First-principles data

wurtzite GaN [P63mc], F on N's site next to Mn on Ga's site, charge -1, spin 5/2, about C1 symmetry, nucleus: Mn with 3 N at 2.04 to 2.09 Å and 1 F at 2.09 Å, part of the defect and with the most spin / HSE (remark: transition-metal guests' couplings missed their lab check; the orbital term is left out, and may be large) / isotropic ⁵⁵Mn hyperfine coupling a: -92.8 MHz / axial ⁵⁵Mn hyperfine coupling b (A∥ = a + 2b): -3.07 MHz